Computed values

crystal & space group & method & shear modulus [GPa] & Young's modulus [GPa] \\
\hline
tetragonal Ta3 Te2 & I4/mmm & DFT (LDA) & 32 & 82 \\